Relaxed structures from a DFT study of these cases:
- N on O's site with added F near the interface of amorphous HfO2 on amorphous In2O3
- N on O's site near the interface of amorphous HfO2 on amorphous In2O3

They can include metastable forms and reference structures, such as a clean host or a free molecule. Learned potentials proposed many of the starting structures, and made any amorphous part.

A periodic cell (FHf40In52NO157, charge +4), relaxed in r2SCAN:
251
Lattice="11 0 0 0 11 0 0 0 26.2338" pbc="T T T"
O 10.937 9.497 0.032
Hf 5.419 5.455 0.133
O 9.552 7.173 0.278
Hf 7.785 8.195 0.254
O 5.854 9.495 0.282
O 3.813 6.5 0.533
In 9.828 0.211 0.603
O 1.141 0.856 0.552
O 10.946 4.585 0.559
O 7.75 0.882 0.745
In 1.754 5.731 0.746
O 2.756 3.714 0.985
O 2.811 9.719 1.115
In 5.764 0.369 1.406
In 0.83 2.865 1.367
In 4.325 8.33 1.365
O 3.841 1.325 1.611
O 8.744 9.424 1.72
O 9.981 1.945 1.859
O 6.672 7.495 1.883
In 10.755 8.431 1.945
In 8.011 2.816 1.978
O 5.571 4.696 1.964
O 1.505 7.349 2.161
In 2.194 0.192 2.444
O 6.165 2.075 2.641
In 4.262 3.131 2.704
O 8.361 4.675 2.934
O 1.18 4.857 2.961
O 0.288 10.26 3.189
O 1.461 2.004 3.308
In 6.657 5.885 3.282
O 4.259 7.525 3.336
In 7.444 9.044 3.333
O 5.669 10.215 3.317
In 10.23 5.315 3.495
O 9.95 7.412 3.638
In 2.415 6.503 3.838
In 10.382 1.38 3.864
O 8.349 1.94 4.077
O 3.596 4.508 4.294
O 2.83 10.608 4.47
In 6.472 0.963 4.55
O 7.17 7.423 4.642
O 4.486 2.02 4.658
O 10.512 3.432 4.691
In 1.641 3.636 4.718
In 4.289 9.058 4.758
O 7.88 10.294 5.002
O 6.55 4.855 5.197
In 0.972 9.712 5.158
O 2.347 8.082 5.353
In 8.452 3.559 5.47
In 9.134 7.563 5.567
O 10.678 0.537 5.732
O 9.332 5.525 5.704
O 1.426 5.597 5.693
In 4.934 3.705 5.865
In 3.345 0.925 6.053
O 6.827 2.394 6.237
O 5.214 10.8 6.346
O 1.872 2.482 6.54
O 4.803 7.885 6.485
O 10.495 8.896 6.454
In 6.379 6.454 6.558
In 9.039 10.492 6.672
In 2.837 6.715 7.033
In 10.835 5.096 7.115
F 1.897 10.658 7.106
O 7.759 8.086 7.15
O 9.676 3.227 7.448
O 4.621 5.271 7.407
In 0.19 1.666 7.497
O 4.295 2.283 7.491
In 5.954 9.306 7.645
In 6.171 1.44 7.922
O 1.747 4.956 8.198
O 7.515 10.846 8.243
O 7.435 5.414 8.355
O 10.262 6.73 8.365
O 10.314 10.991 8.37
In 2.811 3.267 8.551
O 1.87 7.641 8.614
In 0.274 8.941 8.583
O 3.903 9.823 8.816
In 8.273 7.278 9.091
O 6.08 7.968 9.187
O 1.329 2.008 9.43
O 6.554 2.846 9.413
In 8.585 3.706 9.352
In 5.677 4.903 9.364
N 3.898 10.773 9.571
O 4.989 0.436 9.672
In 0.903 6.031 9.777
O 9.479 8.923 9.757
O 10.426 4.484 9.9
In 8.885 10.963 9.967
O 4.045 3.828 10.164
O 9.291 1.932 10.537
O 1.099 9.754 10.531
In 1.943 0.535 10.847
In 0.197 2.991 11.096
In 5.447 7.874 11.111
In 5.224 2.3 11.208
O 3.379 7.276 11.211
O 7.784 7.373 11.192
O 7.786 4.254 11.312
O 5.611 5.789 11.293
O 0.302 7.073 11.449
O 1.627 4.708 11.534
O 3.427 1.462 11.837
In 3.64 5.29 11.924
In 9.563 8.263 11.856
In 1.846 8.424 11.971
O 8.762 10.283 12.007
O 6.706 1.144 12.053
In 8.24 2.583 12.412
O 0.697 1.355 12.501
In 7.57 5.837 12.601
O 10.175 3.65 12.892
In 0.095 5.511 12.95
O 5.687 8.824 12.926
O 4.644 3.619 12.974
In 6.998 10.389 13.241
O 0.114 8.975 13.289
O 9.389 6.759 13.413
O 3.064 9.062 13.514
In 10.23 10.84 13.469
In 2.976 2.482 13.598
O 9.152 1.542 14.015
O 3.902 6.029 14.028
O 7.17 3.366 14.189
O 1.494 3.839 14.18
O 6.585 5.99 14.41
Hf 10.968 2.58 14.613
Hf 4.473 8.064 14.644
O 8.815 9.392 14.625
O 3.619 0.926 14.722
O 0.747 6.354 14.746
Hf 5.454 4.282 14.799
In 2.19 10.387 14.835
O 6.838 0.345 15.108
O 0.456 0.527 15.09
Hf 10.401 7.965 15.166
Hf 2.424 5.48 15.499
O 6.224 8.426 15.52
Hf 7.895 2.155 15.693
O 9.621 3.581 15.684
O 3.56 3.744 15.696
O 1.174 8.784 15.718
O 3.851 9.677 16.086
O 9.135 6.46 16.197
O 3.371 7.143 16.238
Hf 4.914 0.571 16.28
O 5.88 2.563 16.298
Hf 7.109 6.825 16.365
Hf 8.074 9.989 16.486
O 9.146 0.752 16.583
O 0.882 2.42 16.561
O 5.702 5.317 16.631
O 9.933 9.087 16.92
Hf 9.334 4.729 17.328
Hf 0.088 0.778 17.438
O 1.853 5.005 17.353
Hf 2.33 8.507 17.371
O 8.021 3.187 17.536
O 6.307 10.731 17.486
O 7.521 8.332 17.644
O 3.634 1.123 17.669
Hf 2.542 3.049 17.67
O 1.444 10.339 17.896
Hf 6.233 3.986 18.019
O 0.76 7.409 18.098
O 7.61 5.616 18.224
O 4.37 3.466 18.489
O 10.638 4.452 18.742
O 8.556 10.221 18.817
O 1.475 1.639 18.931
Hf 10.121 8.578 18.939
O 10.056 1.55 19.025
Hf 6.592 9.616 19.129
O 3.165 8.982 19.215
Hf 2.921 0.088 19.423
Hf 1.257 5.791 19.366
O 5.815 7.817 19.477
O 2.122 3.837 19.617
O 3.193 6.207 19.611
O 9.025 7.23 19.855
O 4.97 10.675 19.89
Hf 0.22 2.917 20.142
O 6.115 4.454 20.069
Hf 7.129 6.387 20.255
O 10.579 9.935 20.318
Hf 8.948 0.539 20.423
Hf 4.092 3.635 20.489
O 7.219 1.754 20.565
O 0.47 7.449 20.59
Hf 4.04 7.612 20.589
O 3.67 1.663 20.757
O 7.213 10.2 21.044
O 0.307 4.906 21.155
O 1.974 10.691 21.239
O 9.584 2.46 21.33
O 8.454 5.104 21.256
Hf 5.64 0.735 21.517
O 5.491 6.604 21.619
Hf 7.485 3.441 21.81
Hf 9.89 6.518 21.849
Hf 0.889 9.061 21.801
O 3.206 4.676 21.936
O 1.085 2.436 21.985
O 7.83 7.551 21.993
O 5.389 2.827 22.106
O 2.775 7.968 22.115
O 9.327 0.104 22.372
O 10.03 8.504 22.657
O 4.281 10.879 22.715
Hf 2.504 1.044 22.823
Hf 8.06 9.537 22.897
Hf 1.324 4.425 23.013
O 6.527 4.724 23.213
O 0.572 6.412 23.226
Hf 10.251 1.753 23.281
O 6.794 0.274 23.489
O 8.237 2.708 23.476
Hf 4.47 4.353 23.537
Hf 6.63 6.727 23.469
O 6.216 8.763 23.687
O 0.844 0.542 23.814
O 3.01 2.796 23.792
O 9.099 6.271 23.911
O 1.19 8.973 23.878
O 10.781 3.628 24.041
Hf 2.676 7.264 24.108
O 4.697 6.327 24.171
O 2.551 5.2 24.427
Hf 5.077 10.279 24.529
Hf 10.49 7.847 24.711
O 3.188 0.417 24.842
O 8.636 9.044 24.824
O 9.38 1.083 25.006
O 3.567 8.885 24.966
Hf 7.454 1.754 25.084
O 5 3.779 25.427
In 9.441 4.739 25.353
O 5.523 1.091 25.576
O 6.904 6.571 25.584
O 1.27 7.261 25.626
Hf 1.819 10.114 25.552
In 3.564 2.219 25.868
O 7.898 3.545 26.141

A periodic cell (FHf40In52NO157, charge +2), relaxed in r2SCAN:
251
Lattice="11 0 0 0 11 0 0 0 26.2338" pbc="T T T"
O 10.914 9.479 0.044
O 9.544 7.104 0.214
Hf 7.769 8.171 0.222
Hf 5.647 5.356 0.279
O 5.877 9.448 0.274
O 0.036 4.565 0.512
O 3.986 6.378 0.527
In 9.86 0.227 0.589
O 1.138 0.806 0.594
In 1.866 5.686 0.565
O 7.771 0.877 0.737
O 2.788 3.665 1.015
O 2.833 9.638 1.145
In 5.794 0.305 1.426
In 4.363 8.243 1.353
In 0.852 2.879 1.452
O 3.852 1.253 1.641
O 8.735 9.332 1.702
O 6.692 7.289 1.809
O 9.992 1.933 1.889
In 10.78 8.34 1.931
In 8.013 2.78 2.032
O 5.661 4.551 2.083
O 1.516 7.193 2.1
In 2.206 0.122 2.482
O 6.197 1.963 2.684
In 4.294 3.011 2.774
O 8.438 4.654 2.893
O 1.185 4.721 3.011
O 0.304 10.16 3.173
O 1.469 1.922 3.332
O 4.266 7.457 3.32
In 7.48 8.94 3.323
O 5.716 10.1 3.264
In 6.726 5.786 3.368
In 10.275 5.241 3.599
O 9.968 7.355 3.645
In 2.435 6.396 3.806
In 10.385 1.312 3.889
O 8.36 1.903 4.118
O 3.644 4.396 4.315
O 2.822 10.546 4.513
In 6.512 0.83 4.602
O 4.542 1.885 4.713
O 7.177 7.359 4.66
O 10.542 3.327 4.761
In 1.685 3.53 4.765
In 4.304 8.973 4.767
O 7.997 10.216 4.941
In 0.98 9.627 5.158
O 6.641 4.739 5.272
O 2.338 7.987 5.313
In 8.5 3.449 5.599
In 9.138 7.499 5.581
O 10.722 0.442 5.737
O 1.455 5.506 5.697
O 9.405 5.464 5.718
In 5.004 3.569 5.899
In 3.448 0.76 6.173
O 5.223 10.495 6.182
O 6.896 2.208 6.327
O 1.966 2.376 6.546
O 4.78 7.703 6.452
O 10.511 8.818 6.471
In 6.379 6.322 6.682
In 9.049 10.416 6.693
In 2.877 6.636 7.027
In 10.891 5.025 7.165
O 7.783 8.035 7.172
F 1.929 10.538 7.211
O 4.635 5.082 7.408
In 0.261 1.6 7.489
O 4.382 2.177 7.511
O 9.745 3.144 7.459
In 5.923 9.121 7.676
In 6.262 1.428 8.128
O 1.823 4.936 8.205
O 7.54 10.72 8.232
O 7.624 5.245 8.28
O 10.333 6.661 8.409
O 10.342 10.954 8.366
In 2.932 3.265 8.521
O 1.928 7.603 8.616
In 0.301 8.869 8.588
O 6.007 7.228 8.951
In 8.338 7.153 9.073
N 4.236 10.773 9.192
O 4.652 9.429 9.326
O 1.428 1.945 9.362
In 8.693 3.674 9.39
In 5.811 4.986 9.428
O 6.664 2.925 9.521
O 9.501 8.88 9.727
O 5.286 0.545 9.788
O 10.596 4.337 9.842
In 0.986 5.98 9.822
In 8.924 10.934 9.955
In 2.424 0.259 10.21
O 4.13 3.86 10.151
O 1.092 9.771 10.525
O 9.341 1.894 10.595
In 5.316 7.939 10.85
In 0.317 2.841 11.113
O 7.716 7.482 11.095
In 5.187 2.216 11.197
O 7.938 4.431 11.31
O 3.309 7.237 11.294
O 5.587 5.846 11.392
O 0.279 7.062 11.454
O 3.301 1.424 11.639
O 1.628 4.652 11.559
In 9.527 8.289 11.824
In 3.632 5.208 11.883
In 1.802 8.461 12.004
O 8.758 10.309 12.004
O 6.716 1.265 12.204
In 8.236 2.716 12.419
In 7.444 5.982 12.576
O 0.725 1.499 12.795
O 5.705 8.801 12.769
O 10.184 3.654 12.872
In 0.016 5.515 12.935
O 4.538 3.501 12.994
In 6.95 10.424 13.221
O 0.06 9.023 13.283
In 2.776 2.367 13.39
O 9.295 6.82 13.382
In 10.208 10.91 13.486
O 3.069 8.997 13.575
O 9.105 1.604 14.033
O 3.799 5.86 13.984
O 7.135 3.56 14.205
O 1.487 3.877 14.224
O 6.305 6.201 14.329
Hf 4.584 7.814 14.33
Hf 10.964 2.609 14.632
O 8.734 9.453 14.633
O 3.581 0.975 14.665
O 0.637 6.391 14.735
Hf 5.302 4.293 14.784
In 2.183 10.397 14.826
O 6.789 0.408 15.109
O 0.409 0.523 15.192
Hf 10.328 8.023 15.158
Hf 2.329 5.522 15.492
O 6.01 8.496 15.49
Hf 7.838 2.256 15.658
O 9.579 3.667 15.669
O 1.099 8.833 15.719
O 3.504 3.829 15.828
O 9.016 6.535 16.143
O 3.33 7.235 16.074
Hf 4.828 0.627 16.283
O 5.824 2.65 16.273
Hf 7.005 6.942 16.339
O 3.644 9.926 16.365
Hf 8.043 10.116 16.491
O 9.097 0.86 16.603
O 0.84 2.496 16.588
O 5.671 5.386 16.589
O 9.855 9.124 16.922
Hf 9.28 4.813 17.293
Hf 2.341 8.577 17.305
Hf 0.048 0.844 17.448
O 1.778 5.107 17.367
O 7.972 3.277 17.517
O 6.275 10.868 17.5
O 7.395 8.452 17.579
O 3.591 1.269 17.7
Hf 2.512 3.141 17.666
Hf 6.184 4.073 17.994
O 1.283 10.34 18.01
O 0.721 7.467 18.087
O 7.548 5.715 18.201
O 4.329 3.595 18.51
O 10.569 4.53 18.74
O 8.528 10.286 18.822
O 1.422 1.701 18.948
Hf 10.167 8.678 18.94
O 9.999 1.628 19.038
Hf 6.554 9.708 19.112
O 3.124 9.037 19.193
Hf 1.207 5.868 19.343
Hf 2.86 0.156 19.39
O 5.789 7.903 19.443
O 2.071 3.913 19.627
O 3.157 6.254 19.612
O 9.009 7.335 19.816
O 4.916 10.741 19.885
Hf 0.173 2.996 20.132
O 6.107 4.514 20.062
Hf 7.12 6.464 20.209
Hf 8.913 0.604 20.436
O 10.528 10.031 20.371
Hf 4.054 3.733 20.5
Hf 4.007 7.693 20.532
O 7.182 1.827 20.585
O 0.447 7.546 20.579
O 3.652 1.748 20.737
O 7.165 10.277 21.051
O 0.256 4.988 21.162
O 8.42 5.187 21.244
O 1.963 10.779 21.235
O 9.547 2.538 21.342
Hf 5.578 0.823 21.483
O 5.476 6.666 21.534
Hf 7.443 3.524 21.812
Hf 9.867 6.595 21.837
Hf 0.867 9.154 21.798
O 1.062 2.528 21.987
O 3.162 4.742 21.981
O 7.809 7.618 21.987
O 5.345 2.907 22.112
O 2.767 8.088 22.064
O 9.273 0.187 22.397
O 10.015 8.572 22.659
O 4.271 10.978 22.74
Hf 2.458 1.11 22.839
Hf 8.036 9.601 22.902
Hf 1.285 4.493 23.015
O 6.475 4.794 23.212
O 0.64 6.517 23.187
Hf 10.215 1.844 23.282
Hf 6.508 6.809 23.393
O 8.175 2.77 23.488
O 6.795 0.323 23.563
Hf 4.433 4.403 23.583
O 6.177 8.838 23.651
O 0.792 0.628 23.786
O 3.002 2.832 23.832
O 9.199 6.306 23.88
O 1.184 9.064 23.861
O 10.732 3.719 24.029
O 4.576 6.431 23.972
Hf 2.653 7.323 24.021
O 2.49 5.242 24.503
Hf 5.056 10.329 24.531
Hf 10.496 7.886 24.683
O 8.623 9.062 24.82
O 3.143 0.424 24.871
O 3.57 8.901 24.947
O 9.38 1.19 25.035
Hf 7.437 1.796 25.098
In 9.441 4.836 25.427
O 5.01 3.824 25.458
O 6.88 6.593 25.475
O 5.505 1.111 25.627
O 1.312 7.367 25.616
Hf 1.835 10.069 25.613
In 3.573 2.213 25.902
O 7.824 3.652 26.192

A periodic cell (FHf40In52NO157), relaxed in r2SCAN:
251
Lattice="11 0 0 0 11 0 0 0 26.2338" pbc="T T T"
O 9.52 7.163 0.236
Hf 7.703 8.182 0.172
O 5.855 9.507 0.219
Hf 5.505 5.548 0.276
O 10.983 4.603 0.429
O 1.074 0.867 0.549
O 3.845 6.538 0.527
In 9.854 0.247 0.624
In 1.79 5.736 0.582
O 7.751 0.868 0.73
O 2.712 3.72 0.986
O 2.799 9.689 1.091
In 5.728 0.39 1.35
In 0.766 2.938 1.43
In 4.347 8.349 1.463
O 3.776 1.31 1.569
O 8.653 9.329 1.648
O 6.457 7.285 1.654
O 9.915 1.996 1.891
In 10.681 8.317 1.864
In 7.952 2.892 2.017
O 5.535 4.676 2.062
O 1.464 7.258 2.097
In 2.109 0.167 2.402
O 6.11 2.071 2.579
In 4.176 3.125 2.651
O 1.016 4.764 2.932
O 8.255 4.777 2.953
O 0.154 10.205 3.003
O 5.563 10.169 3.142
O 1.385 1.961 3.296
In 7.399 9.153 3.259
In 6.493 5.935 3.421
O 4.207 7.503 3.42
In 10.14 5.323 3.62
O 9.996 7.451 3.727
In 2.324 6.434 3.801
In 10.279 1.404 3.91
O 8.239 2.025 4.08
O 3.475 4.508 4.2
O 2.631 10.532 4.419
In 6.354 0.973 4.508
O 7.067 7.59 4.492
O 4.409 2.049 4.555
O 10.409 3.396 4.731
In 1.538 3.598 4.707
O 7.848 10.428 4.847
In 4.176 9.033 4.868
In 0.711 9.546 4.95
O 2.164 8.025 5.295
O 6.456 4.998 5.395
In 8.316 3.555 5.565
O 1.264 5.554 5.628
In 8.863 7.484 5.584
O 10.673 0.395 5.674
O 9.256 5.477 5.701
In 4.834 3.734 5.795
In 3.239 0.937 5.904
O 5.003 10.693 6.1
O 6.688 2.341 6.233
O 1.76 2.359 6.409
O 10.241 8.872 6.388
In 8.831 10.538 6.633
O 4.563 7.9 6.662
In 2.645 6.678 7.014
In 10.736 4.999 7.129
F 2.37 10.183 7.131
O 4.21 5.173 7.239
In 6.014 6.333 7.155
O 7.594 7.769 7.204
O 4.173 2.33 7.371
O 9.617 3.16 7.411
In 0.203 1.521 7.56
In 5.907 1.294 7.858
In 5.477 9.311 8.011
O 7.171 10.616 8.023
O 1.594 4.951 8.153
N 1.309 10.602 8.168
O 9.684 0.341 8.333
O 10.21 6.669 8.348
In 0.102 8.774 8.397
In 2.956 3.5 8.569
O 7.3 5.118 8.604
O 1.818 7.625 8.68
In 8.233 7.124 9.117
O 5.875 7.588 9.138
O 4.482 10.948 9.062
In 8.652 3.402 9.335
O 1.436 2.166 9.388
O 6.582 2.314 9.576
O 9.476 8.884 9.703
In 0.86 6.004 9.81
In 2.414 0.283 9.931
O 10.395 4.422 9.862
In 8.51 10.791 10.004
O 4.014 4.186 10.18
In 6.009 4.457 10.165
O 9.341 1.799 10.674
O 6.615 9.976 10.783
In 5.515 0.772 10.879
In 0.294 2.986 11.059
O 7.892 7.263 11.195
In 5.665 7.984 11.212
O 1.126 10.257 11.239
O 7.791 4.199 11.276
O 3.522 7.441 11.325
O 3.585 1.185 11.411
O 1.641 4.785 11.524
O 0.405 7.164 11.461
O 5.72 5.876 11.727
In 9.63 8.243 11.863
In 3.656 5.413 11.988
In 1.932 8.53 12.065
O 9.018 10.271 12.08
In 8.263 2.542 12.435
O 6.713 1.141 12.495
O 1.002 1.776 12.679
O 10.183 3.713 12.842
In 7.658 5.777 12.757
In 10.782 0.018 12.918
In 0.184 5.518 13.006
In 3.045 2.279 13.118
O 4.471 3.719 13.12
O 5.833 8.7 13.219
In 7.242 10.252 13.302
O 9.446 6.73 13.42
O 0.08 8.972 13.404
O 3.121 9.053 13.668
O 9.307 1.531 13.965
O 7.223 3.553 14.149
O 1.569 3.965 14.228
O 3.958 6.08 14.17
O 3.685 1.023 14.632
Hf 0.101 2.614 14.569
O 6.662 6.084 14.571
Hf 5.396 4.35 14.821
O 0.781 6.476 14.758
Hf 4.548 8.066 14.757
O 8.619 9.148 14.797
In 2.269 10.452 14.916
O 0.518 0.531 14.953
O 6.919 0.379 15.166
Hf 10.439 8.075 15.17
Hf 2.408 5.516 15.531
Hf 7.968 2.233 15.578
O 9.703 3.643 15.638
O 1.212 8.84 15.777
O 3.587 3.866 15.924
O 6.122 8.429 15.946
Hf 4.948 0.639 16.217
O 5.917 2.634 16.234
O 3.877 9.772 16.156
O 9.259 6.534 16.291
Hf 7.182 6.866 16.437
O 3.346 7.173 16.357
Hf 8.101 10.113 16.517
O 9.162 0.877 16.572
O 0.918 2.376 16.559
O 5.722 5.382 16.709
O 10.094 9.485 16.939
Hf 9.416 4.742 17.282
Hf 0.081 0.738 17.403
O 1.709 5.045 17.369
Hf 2.304 8.525 17.413
O 8.049 3.246 17.451
O 6.277 10.751 17.499
O 3.689 1.203 17.645
Hf 2.568 3.119 17.638
O 7.883 8.386 17.778
O 1.571 10.437 17.869
Hf 6.255 4.002 17.993
O 0.665 7.499 18.148
O 7.665 5.628 18.242
O 4.398 3.486 18.54
O 10.61 4.447 18.802
Hf 9.93 8.626 18.81
O 8.485 10.402 18.83
O 10.101 1.547 19.036
O 1.505 1.682 18.95
Hf 6.58 9.681 19.129
O 3.173 9.046 19.249
Hf 2.938 0.165 19.372
Hf 1.209 5.83 19.373
O 5.85 7.841 19.389
O 2.135 3.898 19.638
O 3.156 6.27 19.565
O 9.094 7.173 19.899
O 4.978 10.738 19.9
Hf 0.253 2.928 20.13
O 6.152 4.468 20.077
Hf 7.167 6.401 20.199
O 10.522 9.892 20.241
Hf 8.948 0.609 20.428
Hf 4.096 3.686 20.511
Hf 4.044 7.653 20.525
O 7.217 1.802 20.584
O 0.543 7.408 20.671
O 3.678 1.719 20.778
O 7.191 10.246 21.057
O 0.3 4.912 21.192
O 1.942 10.76 21.212
O 9.595 2.491 21.332
O 8.434 5.139 21.302
Hf 5.632 0.785 21.525
O 5.504 6.627 21.529
Hf 0.871 9.097 21.721
Hf 7.462 3.486 21.825
Hf 9.916 6.531 21.833
O 1.098 2.47 22
O 3.21 4.734 21.982
O 7.816 7.61 21.967
O 5.384 2.86 22.142
O 2.812 8.041 22.065
O 9.348 0.12 22.366
O 10.031 8.526 22.628
O 4.272 10.924 22.714
Hf 2.488 1.064 22.815
Hf 8.059 9.559 22.868
Hf 1.328 4.449 23.027
O 6.492 4.76 23.225
O 0.628 6.447 23.242
Hf 10.251 1.786 23.279
Hf 6.554 6.779 23.375
O 6.8 0.308 23.502
O 8.23 2.747 23.489
Hf 4.463 4.397 23.604
O 6.192 8.809 23.651
O 0.835 0.591 23.822
O 3.003 2.829 23.81
O 1.176 9.032 23.806
O 9.164 6.296 23.877
O 10.76 3.66 24.013
O 4.621 6.418 24.029
Hf 2.659 7.31 24.024
O 2.516 5.236 24.505
Hf 5.056 10.307 24.52
Hf 10.486 7.88 24.668
O 8.609 9.037 24.785
O 3.162 0.434 24.855
O 3.546 8.925 24.891
O 9.389 1.111 25.01
Hf 7.464 1.765 25.091
In 9.409 4.777 25.328
O 6.915 6.554 25.441
O 4.966 3.902 25.516
Hf 1.8 10.091 25.532
O 5.502 1.155 25.552
O 1.291 7.395 25.604
In 3.536 2.257 25.861
O 7.882 3.574 26.158
O 10.891 9.508 26.227

A periodic cell (FHf40In52NO157), relaxed in r2SCAN:
251
Lattice="11 0 0 0 11 0 0 0 26.2338" pbc="T T T"
O 10.884 9.49 0.026
O 9.523 7.133 0.243
Hf 7.732 8.127 0.209
Hf 5.615 5.465 0.332
O 5.828 9.461 0.267
O 10.988 4.574 0.426
O 3.915 6.429 0.501
In 9.828 0.242 0.616
O 1.061 0.83 0.582
In 1.814 5.693 0.554
O 7.724 0.889 0.739
O 2.717 3.681 0.999
O 2.773 9.671 1.112
In 5.728 0.341 1.398
In 0.764 2.914 1.444
In 4.294 8.28 1.368
O 3.779 1.271 1.594
O 6.555 7.141 1.619
O 8.69 9.365 1.637
O 9.912 1.975 1.898
In 10.757 8.359 1.925
In 7.932 2.848 2.047
O 5.568 4.606 2.118
O 1.52 7.232 2.072
In 2.126 0.144 2.46
O 6.099 2.017 2.641
In 4.183 3.068 2.704
O 1.008 4.742 2.913
O 8.223 4.675 3.115
O 0.229 10.185 3.168
O 5.679 10.168 3.232
O 1.381 1.948 3.316
O 4.29 7.471 3.341
In 7.548 9.188 3.321
In 6.458 5.964 3.454
In 10.145 5.336 3.596
O 9.932 7.439 3.659
In 2.375 6.429 3.782
In 10.298 1.378 3.926
O 8.262 1.947 4.075
O 3.483 4.513 4.19
O 7.116 7.61 4.495
O 2.782 10.536 4.451
In 6.375 0.931 4.568
O 4.361 2.02 4.635
In 1.552 3.605 4.697
O 10.412 3.403 4.763
In 4.31 9.015 4.811
O 7.98 10.4 4.944
In 0.915 9.655 5.182
O 2.292 8.014 5.259
In 8.284 3.614 5.425
O 6.413 5.024 5.406
O 1.256 5.593 5.571
In 8.935 7.562 5.602
O 9.228 5.531 5.655
O 10.736 0.508 5.759
In 4.805 3.73 5.814
In 3.25 0.884 6.078
O 5.193 10.722 6.132
O 6.704 2.413 6.189
O 1.81 2.484 6.453
O 4.73 7.862 6.55
O 10.387 8.857 6.468
In 9.034 10.521 6.697
In 10.723 5.03 7.025
In 2.64 6.716 6.992
In 6.054 6.326 7.139
O 7.614 7.907 7.192
O 4.18 5.194 7.258
O 4.229 2.344 7.438
O 9.565 3.181 7.417
In 0.178 1.76 7.539
F 3.103 9.462 7.475
N 2.036 10.533 7.464
In 6.037 1.375 7.842
In 5.729 9.339 7.833
O 1.536 4.937 8.12
O 7.448 10.778 8.098
O 10.206 0.115 8.407
O 10.06 6.443 8.406
In 2.965 3.568 8.536
O 7.261 5.171 8.607
O 1.654 7.563 8.603
In 0.366 9.181 8.602
O 4.749 10.989 8.989
In 8.245 7.195 9.105
O 5.93 7.675 9.101
O 1.487 2.082 9.311
In 8.665 3.526 9.353
In 2.667 0.29 9.576
O 6.624 2.412 9.576
O 9.547 8.878 9.701
In 0.728 5.972 9.76
O 10.476 4.267 9.97
In 8.649 10.821 10.006
O 4.016 4.146 10.199
In 6.002 4.49 10.171
O 1.373 9.921 10.419
O 9.294 1.808 10.624
In 5.589 0.841 10.82
O 6.651 10.011 10.877
In 0.341 2.801 11.11
O 7.894 7.321 11.198
In 5.64 8.008 11.155
O 3.601 1.087 11.302
O 7.812 4.283 11.299
O 3.541 7.414 11.252
O 1.65 4.723 11.536
O 0.428 7.128 11.462
O 5.705 5.897 11.727
In 9.674 8.269 11.822
In 1.966 8.578 11.883
In 3.63 5.409 11.971
O 9.009 10.29 12.07
In 8.267 2.606 12.429
O 6.689 1.24 12.493
O 1.008 1.634 12.784
In 7.634 5.879 12.752
O 10.206 3.673 12.867
In 3.067 2.194 12.988
In 0.204 5.5 12.97
O 4.422 3.701 13.128
O 5.814 8.652 13.189
In 7.114 10.279 13.162
O 0.197 9.02 13.31
O 9.472 6.79 13.427
O 3.117 9.06 13.558
In 10.255 10.842 13.619
O 9.241 1.601 14.03
O 7.188 3.514 14.18
O 3.961 6.095 14.17
O 1.533 4.026 14.262
O 3.652 1.011 14.591
Hf 0.131 2.664 14.582
O 6.672 6.047 14.59
O 8.787 9.391 14.643
Hf 4.524 8.103 14.727
Hf 5.375 4.333 14.812
O 0.77 6.472 14.763
In 2.232 10.444 14.794
O 6.874 0.36 15.133
O 0.497 0.559 15.169
Hf 10.444 8.004 15.155
Hf 2.418 5.528 15.534
Hf 7.921 2.225 15.619
O 9.674 3.641 15.655
O 1.187 8.867 15.727
O 6.21 8.465 15.826
O 3.573 3.871 15.934
O 3.852 9.769 16.079
Hf 4.911 0.635 16.194
O 5.883 2.618 16.261
O 9.197 6.538 16.267
O 3.344 7.209 16.346
Hf 7.128 6.844 16.465
Hf 8.049 10.076 16.486
O 9.125 0.827 16.581
O 0.892 2.472 16.601
O 5.68 5.367 16.722
O 10.009 9.337 16.885
Hf 9.384 4.742 17.286
Hf 0.084 0.802 17.409
O 1.733 5.082 17.384
Hf 2.267 8.555 17.382
O 8.027 3.238 17.481
O 6.239 10.741 17.484
O 3.642 1.181 17.626
Hf 2.559 3.147 17.652
O 7.811 8.379 17.776
O 1.486 10.435 17.896
Hf 6.229 3.994 18.011
O 0.655 7.505 18.122
O 7.639 5.622 18.252
O 4.39 3.447 18.562
O 10.6 4.47 18.789
Hf 9.912 8.632 18.812
O 8.477 10.392 18.811
O 10.063 1.584 19.04
O 1.483 1.698 18.958
Hf 6.564 9.688 19.128
O 3.161 9.067 19.199
Hf 2.912 0.174 19.377
Hf 1.201 5.846 19.366
O 5.824 7.853 19.365
O 2.121 3.913 19.644
O 3.139 6.288 19.574
O 9.056 7.197 19.898
O 4.955 10.732 19.916
Hf 0.228 2.949 20.138
O 6.125 4.473 20.089
Hf 7.139 6.411 20.208
O 10.492 9.912 20.249
Hf 8.937 0.605 20.428
Hf 4.082 3.677 20.531
Hf 4.019 7.691 20.506
O 7.198 1.803 20.594
O 0.504 7.431 20.644
O 3.658 1.712 20.79
O 7.186 10.246 21.058
O 0.277 4.921 21.189
O 1.919 10.764 21.214
O 9.573 2.496 21.347
O 8.422 5.14 21.286
Hf 5.619 0.782 21.54
O 5.475 6.663 21.496
Hf 0.844 9.106 21.728
Hf 7.443 3.495 21.83
Hf 9.898 6.535 21.834
O 1.082 2.477 21.998
O 3.189 4.726 21.988
O 7.798 7.6 21.989
O 2.783 8.08 22.043
O 5.367 2.854 22.154
O 9.325 0.128 22.376
O 10.014 8.527 22.635
O 4.253 10.928 22.734
Hf 2.465 1.068 22.826
Hf 8.051 9.561 22.884
Hf 1.314 4.45 23.025
O 6.453 4.789 23.192
O 0.66 6.468 23.206
Hf 10.227 1.797 23.288
Hf 6.475 6.811 23.365
O 6.784 0.328 23.518
O 8.203 2.783 23.515
Hf 4.437 4.401 23.62
O 6.163 8.841 23.636
O 0.808 0.608 23.832
O 2.992 2.823 23.82
O 1.157 9.046 23.82
O 9.225 6.279 23.884
O 4.551 6.442 23.943
O 10.75 3.664 24.014
Hf 2.626 7.314 24.001
O 2.497 5.228 24.516
Hf 5.032 10.307 24.537
Hf 10.479 7.868 24.68
O 8.595 9.018 24.796
O 3.139 0.431 24.869
O 3.53 8.911 24.921
O 9.352 1.131 25.02
Hf 7.425 1.783 25.103
In 9.405 4.77 25.344
O 6.892 6.562 25.393
O 4.993 3.873 25.506
O 5.486 1.123 25.588
O 1.286 7.375 25.605
Hf 1.783 10.092 25.559
In 3.545 2.242 25.882
O 7.827 3.625 26.201
